Computed values

A Zn atom (bonded to 4 O; 3.76 Å from the defect) at interstitial H (charge -1; as a hydroxyl; nearest metals Zn at 2.3 Å, Zn at 2.5 Å, Zn at 2.5 Å, Zn at 2.6 Å and Ga at 2.9 Å) in amorphous phase of In-Ga-Zn-O with 1:1:4 cation stoichiometry was studied in LAK on r²SCAN geometries (remark: such values missed their lab check; a learned potential made the glass; it may ionize in a larger cell; metals trap two of the electrons, and in HSE06 such forms are almost never as stable as charge +1; includes a lasting rearrangement of the glass), where its ⁶⁷Zn quadrupole coupling constant (C_Q) equals -20.7 MHz.
He trapped at a vacancy of W in WN [Pm-3m] (He next to 4 N) was studied in r2SCAN meta-GGA, where its shortest helium-nitrogen distance equals 2.15 Å and its distance from He to the nearest ideal W lattice site (vacant) equals 0.00 Å.
Within DD-r²SCAN, the C_O–v_O complex in beta-gallium sesquioxide (O sites with 3 Ga ligands, mean bond length 1.91 Å, and 4 Ga ligands, mean bond length 2.01 Å, net spin moment 1 μB when the charge is +1 and 0 μB when it is 0, metastable geometry at charge +1) (remark: one charge is never the lowest (negative U); the host also self-traps holes; such barriers missed their lab check, and real ones can be far lower) is found to have a Marcus activation energy for hole capture by the defect in charge state 0 of 0.58 eV.
the Rh(CO) adsorbate on the RhAl(110) slab with mixed Al–Rh termination and a pre-existing adlayer of 5.9 Al(CH3) units per nm² (slab cell with a surface area of 1.01 nm²) was studied in RPBE//rev-vdW-DF2 (remark: the same calculation in rev-vdW-DF2 missed its lab check on clean surfaces), where its formation energy ΔE_f with respect to solid rhodium and gaseous CH4, H2O and H2 equals 0.27 eV and its ΔE_ads relative to the clean surface (positive = weaker adsorption) equals -1.53 eV.
A Ga atom (bonded to 4 O at 1.83 to 1.87 Å) in amorphous Ga-Zn-O with Ga:Zn = 2:1 (sample 7, generated by quenching, no defect introduced) was studied in HSE06 on r²SCAN geometries (remark: such values missed their lab check; a learned potential made the glass), where its ⁷¹Ga quadrupole coupling constant (C_Q) equals -13.6 MHz.
Si on Al's site next to a vacancy of Al in wurtzite AlN [P63mc] (charge 0, spin 1, about C1 symmetry) was studied in DD-PBE0 on HSE06 geometries, where its total spin population on the Al atoms equals 0.02 electrons, its total spin population on the N atoms equals 1.99 electrons and its total spin population on the Si atoms equals 0.00 electrons.
a short-circuited Cr(110)/Hf0.5Zr0.5O2(001)/Cr(110) capacitor with a polar Pca2_1 film (8 cation planes thick, ordered alloy, bcc Cr strained to fit the film, abrupt single-domain model, polarization counted from cubic fluorite, polarized from bottom to top, with one O moved from the film's outermost layer into the electrode at the bottom interface, one per 79 Å², neutral cell, planes counted from the interface that the polarization points away from) was studied in r²SCAN+rVV10 (remark: not checked against measurements; the electrode is strained by up to 5.4%), where its out-of-plane component of the cation–anion relative polar displacement for cation layer 2 equals 0.31 Å, its out-of-plane component of the cation–anion relative polar displacement for cation layer 3 equals 0.31 Å, its out-of-plane component of the cation–anion relative polar displacement for cation layer 4 equals 0.31 Å, its out-of-plane component of the cation–anion relative polar displacement for cation layer 5 equals 0.31 Å, its out-of-plane component of the cation–anion relative polar displacement for cation layer 6 equals 0.32 Å and its out-of-plane component of the cation–anion relative polar displacement for cation layer 7 equals 0.33 Å.
Within HSE06-D3(BJ)//r²SCAN+rVV10, a neutral C atom on Si's site in clean Si(001)-2×1, calculated in a cell of four dimers (A_cell = 1.18 nm²) (remark: its k-points omit Γ, so the gap may be too wide) is found to have a calculated slab gap (with surface states) for C in the second atomic layer of 0.68 eV, an energy of the highest occupied slab level, C in the second atomic layer, vacuum-referenced of -5.23 eV and a bottom of the unoccupied states of the slab with C in the second atomic layer, relative to the vacuum level of -4.54 eV.
Within harmonic transition-state theory on r²SCAN+rVV10//rev-vdW-DF2, the surface reaction SiH4_ad → SiH3_ad + H_ad on Si-terminated NbSi2(10-12) in the presence of 16.9 coadsorbed Nb per nm² (slab cell with a surface area of 1.53 nm²) (remark: the same calculation in rev-vdW-DF2 missed its lab check on clean surfaces' barriers; the surface itself rearranges; counts from the reactant's rearranged layer; the layer is metastable) is found to have a log10 of the reaction probability per gas-surface collision at 300 °C of 0.0.
H2 on Rh(111) with 11.9 preadsorbed F atoms per nm² (slab cell with a surface area of 1.01 nm²) was studied in r²SCAN+rVV10//rev-vdW-DF2 (remark: the slab's lower magnetic state isn't used; a rough estimate, and no saddle), where its E_barrier for adlayer penetration, from the gas phase equals 0.13 eV.
gaseous NiH2 was studied in ωB97M-V//ωB97X-D3(BJ) (remark: a ground state's spin is unsure), where its singlet energy relative to the triplet equals 4.8 kJ/mol.
B6Nb5 [Cmmm, orthorhombic] ((010) top surface, current along [100], single crystal, fully diffuse surfaces, setting with a < b) was studied in r²SCAN + a Boltzmann size-effect model (remark: not checked against measurements; its bulk resistivity comes from a calculation that missed its lab check), where its 295 K resistivity of a square nanowire, 5 nm × 5 nm cross-section equals 31.8 μΩ cm, its 295 K resistivity of a square nanowire, 10 nm × 10 nm cross-section equals 21.2 μΩ cm and its 295 K resistivity of a square nanowire, 20 nm × 20 nm cross-section equals 15.8 μΩ cm.
Within r²SCAN+rVV10 on rev-vdW-DF2 geometries, an ordered monolayer of the carboxylic acid C13H10O2 (R-COOH → RCOO* + H*, R = biphenyl-4-yl, H* on a surface anion) on clean rutile TiO2(110) slab (remark: this kind of calculation missed its lab check; sensitive to the slab's thickness; at one density or more, not every molecule is bonded to the surface; at one density or more, protons moved, so the layer isn't quite the equation's product) is found to have a coverage Γ of lowest E per molecule (tested at 2.61, 3.49 and 5.23) of 2.61 molecules/nm².
An O atom (in HO2; bonded to H and O; accepting an H bond from O, donating an H bond to N) of the adsorbed product of the step NH2* + H2O2 → OOH* + NH3 on a-Si2N2O carrying 1.7 NH2, 3.4 OH and 3.4 NH groups per square nanometre (coverage 0.85 × 10¹⁴ cm⁻²) was studied in HSE06 ΔSCF on r²SCAN+rVV10 geometries (remark: not checked against measurements; one small patch, and a learned potential made the glass; the surface is metastable, as it has a lower form; the product may have lower forms; less sure, as electrons probably drifted into a level that the hole pulls down), where its O 1s CLS vs. gaseous H2O2 (O site bonded to H and O) equals -2.16 eV.
The point defect W_Ge in rutile germanium(IV) oxide (net magnetization 0 μB (q = +2), 1 μB (q = +1)) was studied in r2SCAN meta-GGA (remark: such values missed their lab check), where its relaxation energy in charge state +2, from the equilibrium geometry of charge state +1 equals 0.79 eV, its mean number of phonons emitted (Huang–Rhys factor) on relaxing in charge state +2 from the charge +1 geometry equals 12, its 1D effective phonon energy ħΩ, charge +2, +2/+1 CCD equals 55 meV, its relaxation energy in charge state +1, from the equilibrium geometry of charge state +2 equals 0.81 eV, its mean number of phonons emitted (Huang–Rhys factor) on relaxing in charge state +1 from the charge +2 geometry equals 12 and its 1D effective phonon energy ħΩ, charge +1, +2/+1 CCD equals 56 meV.
the aqueous cleavage of the Hf-O bond of Hf(OH)3-OHf(OH)3 (a cluster model of HfO2) by H2SO4 (3 further explicit waters, etchant at 1 mol/L, its parts already together, an alternative to the lowest path found, a path on which the metal first binds the new group) was studied in ωB97M-V/C-PCM//B3LYP-D4 (remark: this method missed its lab check; the metal has fewer neighbors than in many solids, so may react far more easily than its film; the metal may hold too few waters; ωB97M-V's barriers on metals are below measured ones; forms with a further bridge, which can be much lower, were left out), where its overall free-energy barrier ΔG‡ (25 °C, largest climb from the reactants or any earlier minimum) equals 71.2 kJ/mol.
A Si atom (in SiH2; bonded to 2 H, and to N of the surface) of the adsorbed product of the step SiH3* → SiH2* + H* (earlier: SiH3(NiPr2) dissociates at its bond to NiPr2) on clean (100)-oriented TiN surface (coverage 0.86 × 10¹⁴ cm⁻²) was studied in RPBE ΔSCF on r²SCAN+rVV10 geometries (remark: not checked against measurements; the product may have lower forms), where its vacuum-referenced Si 2p3/2 BE shift (adsorbate-free substrate's work function added) from the gas-phase SiH3(NiPr2) value for Si with bonds to 3 H and N equals -3.27 eV.
F at an interstitial site in amorphous In-Ga oxide (In:Ga = 1:1 at. ratio) was studied in HSE06 (relaxed in HSE06) (remark: a learned potential made the glass; not checked against measurements; a lower hop is often missed; one hop doesn't show how mobile it is), where its standard deviation across sites of the lowest single-hop activation energy of F, charge -1 equals 0.26 eV.
Within r²SCAN+rVV10 on r²SCAN geometries, one impact of a neutral 25 eV Ar atom on hydroxylated monoclinic HfO2(-111), with 2.3 terminal OH and 2.3 bridging OH per nm², after adding 3.1 HF per nm² (incidence normal to the surface, impact site 0.1 Å from the uppermost Hf atom, passing 0.69 Å from F sitting 0.3 Å above the top and 0.10 Å from Hf sitting 1.6 Å below the top, target at 0 K, taken at the strongest force on the projectile) (remark: not checked against measurements; one trajectory, not a mean) is found to have a potential energy V (zero for the slab at rest with the projectile far away) of 7.45 eV.
Within r²SCAN+rVV10, layered hexagonal AlN co-doped with 4.17 cat% Be and 4.17 cat% Ge, held flat (no applied stress, one SQS realization with cell contents Al44Be2Ge2N48) is found to have a volume per cation site of 19.31 Å^3 and a lattice constant ratio (c/a) of 1.274.
Within TASK on r²SCAN+rVV10 geometries, a ferroelectric Pca2_1 Hf0.5Zr0.5O2(001) film sandwiched between N-terminated MoN(0001) electrodes under short-circuit conditions (film thickness 8 cation planes, chemically ordered alloy, NiAs-structured MoN strained in-plane to match the film, atomically sharp interfaces, single-domain state, P measured from cubic fluorite) (remark: not checked against measurements; the electrode is strained by up to 8.1%; an electrode reconstructed) is found to have an internal electric field along the film normal (positive along the polarization) of 4.3 MV/cm.
the reaction SiH2I2* → SiHI2* + H* on Si-terminated MnP-type RhSi(011) (axes b < a < c) precovered with 8.2 I per nm² (1.58 nm² cell) was studied in rev-vdW-DF2 (remark: not checked against measurements; the layer rearranges into a higher form than its reference, and a lower one may exist), where its energy change of the surface reaction, each species adsorbed on its own equals 1.01 eV.
An O atom (bonded to 1 In and 3 Zn; 2.64 Å from the defect) at an O vacancy (charge 0; the missing O was bonded to 2 In and 2 Zn; nearest metals In at 1.4 Å, Zn at 1.7 Å, In at 2.6 Å, Zn at 2.7 Å and Zn at 3.0 Å) in amorphous In-Zn-O with In:Zn = 1:1 was studied in LAK on r²SCAN geometries (remark: such values missed their lab check; a learned potential made the glass; it may ionize in a larger cell), where its ¹⁷O C_Q equals -1.80 MHz.
an O vacancy with added S near the Al2O3/GaN(0001) interface (0.8 Å into amorphous Al2O3 from interface 1 (Ga face, (0001), of GaN)) was studied in HSE06 hybrid DFT (remark: one site in one model; includes a wider rearrangement of the stack; this method missed its lab check), where its thermodynamic charge-state transition energy (+2/0) from the valence band top of GaN equals 0.71 eV.